| Formula | Space group | Case | Functional | Remark | Result |
|---|---|---|---|---|---|
| monoclinic BGa7N8 | Cm | boron-on-nitrogen antisite, site 4b at 0.08 0.28 0.53 | HSE06 | - | trap level E_t − E_v (2+/−) 1.83 eV; trap depth E_c − E_t (2+/−) 1.59 eV; trap level E_t − E_v (−/2−) 2.81 eV; trap depth E_c − E_t (−/2−) 0.62 eV |
| 4H-CSi | - | migration of the chromium interstitial, q=+1, unpaired electrons: 1 | HSE06 | If the spin changes on the way, to 3 unpaired electrons, the barrier in r2SCAN could be as low as 3.01 eV; If the spin changes on the way, to 3 unpaired electrons, the barrier in HSE06 could be as low as 3.01 eV; If the spin changes on the way, to 5 unpaired electrons, the barrier in r2SCAN in the smaller cell could be as low as 3.12 eV; this method missed its lab check | migration barrier in the (0 0 1) plane 3.39 eV |
| trigonal Al2O6W(10-10) | P-31m | top layer AlO2, then WO2 | r²SCAN | - | shift of the outer O atoms toward the vacuum, relative to the slab midplane 0.04 Å; shift of the outer Al atoms toward the vacuum, relative to the slab midplane -0.23 Å |
| monoclinic O5V2 | Cc | oxygen vacancy defect, site 4a at 0.52 0.16 0.02 | r²SCAN with HSE06 band edges | further charges may be stable | luminescence band width at room temperature for capture of a hole by the defect with charge +1 0.67 eV |
| cubic ordered In0.75Al0.25Sb | P-43m | indium-on-aluminum antisite, in the growth that favours it most | r²SCAN+rVV10 with HSE06 band edges | - | ΔH_f (E_F = E_VBM + E_g/2) -0.08 eV |
| monoclinic MgP4(100) | P2_1/c | top layer a half-occupied layer of Mg, then P, from the bulk band edges | HSE06 | - | electron affinity (EA) 3.1 eV |
| monoclinic HfI4 | C2/c | niobium dopant on a hafnium site | r²SCAN+rVV10 with HSE06 band edges | further charges may be stable | no. of unpaired e⁻ (charge +1) 0.00; no. of unpaired e⁻ (charge 0) 1; no. of unpaired e⁻ (charge -1) 2 |
| alpha-Al2O3 | R-3c | F on O's site | r²SCAN with HSE06 band edges | further charges may be stable | trap level E_t − E_v (+/−) 7.68 eV; trap depth E_c − E_t (+/−) 0.41 eV |
| tetragonal AgAlHg2S4(100) | I-42m | top layer 2 S, then AgHg2Al, from the bulk band edges | r²SCAN | - | VBM depth below vacuum 6.6 eV |
| La6SiSe2S3 | C2/m | (100) surface, ending in La2SeS over La2SiS | r²SCAN+rVV10 | - | specific surface energy 0.7 J/m2 |
| monoclinic AgBO2 | Cc | nitrogen dopant on an oxygen site, site 4a at 0.08 0.04 0.29, in equilibrium with the phases into which the crystal would decompose | r²SCAN with HSE06 band edges | further charges may be stable | E_f(q = 0, E_F = E_VBM) 4.56 eV; E_f(q = -1, E_F = E_VBM) 5.79 eV |
| rhombohedral LuNaS2 | R-3m | sulfur self-interstitial | HSE06 | - | trap level E_t − E_v (2+/+) 0.26 eV; trap depth E_c − E_t (2+/+) 3.02 eV; trap level E_t − E_v (+/0) 0.39 eV; donor ionization energy (+/0) 2.89 eV; trap level E_t − E_v (0/2−) 3.16 eV; trap depth E_c − E_t (0/2−) 0.12 eV |